| compound | symmetry | case | functional | cubic forces at classical thermal displacements percent of harmonic | four phonon percent of heat carrying phonons scattering | tunnelling percent of conductivity |
|---|---|---|---|---|---|---|
| monoclinic Ag1 As1 Ge1 O5 | C2/c, monoclinic | temp. 600 K | r2SCAN | 22 | 17 | 34 |
| cubic Ni2 O4 Si1 | Fd-3m, cubic | temp. 600 K | r²SCAN+U | 20 | 7 | 5 |
| orthorhombic Ca2 Co1 Cu1 N2 | Pmmm, orthorhombic | temp. 300 K | r2SCAN | 18 | 11 | 2 |
| YCuS2 | P2/m | at 300 K | r2SCAN | 20 | 18 | 7 |
| Gd2SnS5 | Pbam | at 600 K | r2SCAN | 24 | 9 | 15 |
| monoclinic Se7 Sn5 | C2/m, monoclinic | temp. 300 K | r²SCAN+rVV10 | 22 | 11 | 17 |
| Li2O | P42/mnm | at 300 K | r2SCAN | 20 | 6 | 3 |
| orthorhombic Ca1 Rh2 Y1 Zn1 | Imm2, orthorhombic | temp. 600 K | r2SCAN | 29 | 13 | 9 |
| tetragonal In3 Ru1 | P4_2/mnm, tetragonal | temp. 600 K | r2SCAN | 22 | 10 | 13 |
| hexagonal Br3 Mo1 | P6_3/mcm, hexagonal | temp. 300 K | r²SCAN+U+rVV10 | 19 | 26 | 1 |
| trigonal Al4 C4 Hf1 | P-3m1, trigonal | temp. 300 K | r2SCAN | 13 | 3 | 2 |
| Ba2MnO3F | P4/nmm | at 300 K | r²SCAN+U | 19 | 5 | 9 |